Within HSE06, an oxygen-site vacancy complexed with zirconium at the hafnium position in m-hafnium dioxide (charge -1, spin 1/2, on the O site with 4 Hf at a mean 2.20 Å, about C1 symmetry, nucleus: Hf with 6 O at 2.02 to 2.28 Å, 3.28 Å from the atom with the most spin) is found to have an integrated spin magnetization in the atom's Voronoi volume of 0.062 electrons, a Np↑ − Np↓ in the atom's PAW sphere of 0.001 electrons and an integrated d spin density inside the atomic PAW sphere of 0.044 electrons.